crystal, symmetry, case, functional, result
Ga3 Y1 Zn1, I4mm, "(100) face, film thickness 12.5 Å", N12, D(E) averaged from about 0.2 eV below to about 0.2 eV above E_F 0.282 states/eV per atom
Hf2AlN MAX phase, P63/mmc, -, DFT-PBEsol, D(E) averaged from about 0.2 eV below to about 0.2 eV above E_F 0.344 states/eV per atom; shear modulus (VRH average) 115.0 GPa; Hill-averaged Young's modulus 279.6 GPa; C11 314.1 GPa; C12 82.64 GPa; C13 102.4 GPa
As2 Fe4 Sc1, P4_2/mnm, "(100) face, film thickness 3.5 Å", DFT-HSE06, D(E) averaged from about 0.2 eV below to about 0.2 eV above E_F 0.214 states/eV per atom; spin polarisation near the Fermi level 45.51 %; maximum local spin moment 3.027 μB
L12 Pt3Al, -, -, DFT-PBEsol, D(E) averaged from about 0.2 eV below to about 0.2 eV above E_F 0.656 states/eV per atom; mean magnitude of the group velocity on the Fermi surface 3.867 10⁵ m/s
Al4 Co2 Nb1 Ru3, P4mm, -, DFT-PBEsol, D(E) averaged from about 0.2 eV below to about 0.2 eV above E_F 0.594 states/eV per atom; shear modulus (VRH average) 103.5 GPa; Hill-averaged Young's modulus 266.2 GPa; C11 321.9 GPa; C12 138.5 GPa; C13 149.6 GPa
Al1 Cu1 Ir1 Ni1, F-43m, "(110) face, film thickness 4.1 Å", HISS, D(E) averaged from about 0.2 eV below to about 0.2 eV above E_F 0.477 states/eV per atom
Ba1 Ge1 Ni1, P4/nmm, -, DFT-r2SCAN, D(E) averaged from about 0.2 eV below to about 0.2 eV above E_F 0.685 states/eV per atom
Au2 Sb1 Sn2, Cmc2_1, -, DFT-HSE06, D(E) averaged from about 0.2 eV below to about 0.2 eV above E_F 0.355 states/eV per atom